{"formula": "aniline adsorbed on W(110), with half a layer of O in threefold hollows (2×1)", "case": "coverage 0.88 per nm², intact", "xc": "r2SCAN+rVV10", "shortest bond from adsorbate N to surface W [Å]": 2.36, "largest change in C-N bond length on adsorption [Å]": 0.053, "largest change in N-H bond length on adsorption [Å]": 0.012}
{"formula": "imidazole adsorbed on bare monoclinic WO3(001)", "case": "coverage 0.92 per nm², intact", "xc": "r2SCAN+rVV10", "shortest bond from adsorbate N to surface W [Å]": 2.29, "largest change in C-N bond length on adsorption [Å]": -0.021}